Calculated properties

* intermetallic YScZnAg (F-43m): HSE06 DOS within ~0.2 eV of EF 0.602 states/eV per atom, ⟨vF⟩ 5.494 10⁵ m/s
* VWSe2Te2 (P3m1), on the lattice of TaWSe2Te2: HSE06 DOS within ~0.2 eV of EF 0.102 states/eV per atom, spin polarization P close to the Fermi level 37.91 %, largest local magnetic moment (spin contribution) 1.363 Bohr magnetons
* Hf4AuSiC2 (P-6m2), on the lattice of Ta4AuSiC2: HISS DOS within ~0.2 eV of EF 0.321 states/eV per atom
* ZnPtAs (zinc platinum arsenide) (F-43m): N12 DOS within ~0.2 eV of EF 0.380 states/eV per atom, ⟨vF⟩ 7.770 10⁵ m/s, Drude plasma energy ħω_p averaged over directions 6.160 eV, ρ0λ averaged over transport directions 10.91 10⁻¹⁶ Ω m²
* VRuFe4 (F-43m): PBEsol (remark: doubtful) DOS within ~0.2 eV of EF 1.420 states/eV per atom, spin polarization P close to the Fermi level 14.40 %, Hill shear modulus 129.4 GPa, Hill-averaged Young's modulus 328.5 GPa, c11 383.6 GPa, c12 163.5 GPa
* LuZn2In (Fm-3m): HSE06 DOS within ~0.2 eV of EF 0.130 states/eV per atom, Hill shear modulus 18.37 GPa, Hill-averaged Young's modulus 50.17 GPa, c11 81.95 GPa, c12 52.20 GPa, c44 21.16 GPa
* YPd2P2 (yttrium palladium phosphide) (P4/mmm): PBEsol DOS within ~0.2 eV of EF 0.426 states/eV per atom, Hill shear modulus 41.62 GPa, Hill-averaged Young's modulus 113.7 GPa, c11 214.1 GPa, c12 95.55 GPa, c13 101.6 GPa
* Y2RhCdAl4 (Amm2): LDA DOS within ~0.2 eV of EF 0.365 states/eV per atom
* Rh3Hg2Sb (P-3m1): r²SCAN-L DOS within ~0.2 eV of EF 0.716 states/eV per atom
* Ta4Ga2CN (P-3m1), at the lattice parameters of Ta4Al2CN: HSE06 (remark: doubtful: the k-mesh, or the interpolation on it, may be too coarse) DOS within ~0.2 eV of EF 0.234 states/eV per atom
* V4SiC2S (P-6m2), at the lattice parameters of Ti4SiC2S: HSE06 DOS within ~0.2 eV of EF 0.543 states/eV per atom
* WTiN (tungsten titanium nitride) (P2/m), at the lattice parameters of WMoN: PBEsol DOS within ~0.2 eV of EF 0.649 states/eV per atom, Drude plasma energy ħω_p averaged over directions 4.001 eV, ρ0λ averaged over transport directions 10.93 10⁻¹⁶ Ω m²
* ScGe2 (scandium germanide) (Cmcm), +2% (001) biaxial strain, out-of-plane dimension fixed: LDA (VWN) DOS within ~0.2 eV of EF 0.450 states/eV per atom
* intermetallic V2Sn (I4/mmm): r2SCAN DOS within ~0.2 eV of EF 0.639 states/eV per atom, ⟨vF⟩ 3.363 10⁵ m/s, Hill shear modulus 77.29 GPa, Hill-averaged Young's modulus 199.8 GPa, c11 238.8 GPa, c12 134.5 GPa
* Sc6Sn2C (scandium tin carbide) (Fm-3m), at the lattice parameters of Sc6Sn2O: HSE06 DOS within ~0.2 eV of EF 0.799 states/eV per atom
* intermetallic Rh4PtAl5 (P4/mmm): LDA DOS within ~0.2 eV of EF 0.295 states/eV per atom